DFT results

Formula, Space group, Case, Functional, Remark, Formation energy E_f [eV]
TiSnS2Se2, P3m1, "neutral sulfur-on-tin antisite defect, 24-atom cell, chemical potentials of the pure elements", LDA, doubtful: it includes the strain energy of another functional's geometry, 1.98
RhIrO4, Cmmm, "neutral oxygen vacancy (next to 2 Ir and 1 Rh), 24-atom cell, chemical potentials of the pure elements", r2SCAN, doubtful: it includes the strain energy of another functional's geometry, 3.50
NbTi3C4, R-3m, "neutral carbon vacancy (next to 3 Nb and 3 Ti), 32-atom cell, chemical potentials of the pure elements", MACE-MPA-0 (machine-learned potential), -, 0.55
MgZn2Te3, Imm2, "neutral magnesium vacancy, 30-atom cell, chemical potentials of the pure elements", PET-OMat-S+D3(BJ) (machine-learned potential), -, 3.13
GaP (gallium(III) phosphide), R-3m, "neutral oxygen interstitial, gallium-rich, 28 atoms/cell", SevenNet-0 (machine-learned potential), -, -2.05
ordered Ta0.75Nb0.25S2, Pmm2, "neutral tantalum vacancy (site 3 of 3), 24-atom cell, chemical potentials of the pure elements", MACE-MPA-0 (machine-learned potential), doubtful: it includes the strain energy of another functional's geometry, 5.16
Sn2GeSi3N8, Pm, "neutral Si vacancy (site 2 of 3), 28-atom cell, from the pure elements", r2SCAN, -, 9.67
Ga7Te10, R32, "neutral Te vacancy (site 1 of 5), 34-atom cell, Te-rich", PBE+D4, doubtful: it includes the strain energy of another functional's geometry, 2.01
ThCr2Si2-type LaCo2P2, -, "neutral phosphorus vacancy, 25-atom cell, chemical potentials of the pure elements", r2SCAN, doubtful: it includes the strain energy of another functional's geometry, 3.57
ordered Ge0.5Si4.5C2, Cm, "neutral carbon vacancy (site 4 of 4), 42-atom cell, chemical potentials of the pure elements", PET-OMAD-S (machine-learned potential), -, 0.22
ordered In0.25Ga0.25Al0.5P, P3m1, "neutral phosphorus-on-indium antisite defect, 32-atom cell, chemical potentials of the pure elements", PBE, doubtful: it includes the strain energy of another functional's geometry, 1.59
MgScB4, Pmmm, "neutral magnesium vacancy, 24-atom cell, chemical potentials of the pure elements", MACE-MPA-0 (machine-learned potential), -, 2.33
CaMnSi, P4/nmm, "neutral silicon-on-manganese antisite defect, 24-atom cell, chemical potentials of the pure elements", PBE, -, 0.36
monoclinic niobium(IV) telluride, -, "neutral tellurium vacancy (site 3 of 3), niobium-rich, 27 atoms/cell", PBE, doubtful: it includes the strain energy of another functional's geometry, 1.89
Na6Cl5Br, C2/m, "neutral Br-on-Cl antisite (site 1 of 3), 36-atom cell, from the pure elements", RPBE, doubtful: it includes the strain energy of another functional's geometry, 0.59
ordered AlP0.5As0.5, P-4m2, "neutral arsenic-on-aluminum antisite defect, 32-atom cell, chemical potentials of the pure elements", PBE+D3(BJ), -, 2.44